BaSrZrTiO6 (space group F-43m); r2SCAN meta-GGA; mean electron mass 0.65 m_e
monoclinic WMo2S3Se3 (space group Cm, no. 8), atomically thin sheet, 2-layer-thick film; PBE+D3(BJ) (remark: doubtful); mean electron mass 0.78 m_e
WSSe (space group R3m), sheet, 1 layer; PBE+D3(BJ) (remark: doubtful); mean electron mass 0.69 m_e
CrOCl (space group Pmmn), sheet, 3 layers; rVV10; mean electron mass 1.10 m_e
AsP2N5 (space group Cm); DFT (PBEsol); mean electron mass 0.81 m_e
monoclinic WMo2S2Se4 (space group Cm, no. 8), atomically thin sheet, 2-layer-thick film; PBE+D3(BJ) (remark: doubtful); mean electron mass 0.72 m_e
Rb2Au2I5Cl (space group Cm); r2SCAN meta-GGA; mean electron mass 0.25 m_e
triclinic Mg2H4MoWO10 (space group P1, no. 1); DFT (PBE) (remark: doubtful); mean electron mass 5.02 m_e
monoclinic MgCdCl4 (space group C2/m, no. 12); DFT-LDA; mean electron mass 0.41 m_e
monoclinic Mg2Cd4Te5S (space group Cm, no. 8); r2SCAN meta-GGA; mean electron mass 0.15 m_e
tetragonal TaSbO4F2 (space group I-42m, no. 121); DFT (PBE); mean electron mass 0.43 m_e
Sb4S3Te3 (space group P21/m); r2SCAN+D3(BJ); mean electron mass 0.23 m_e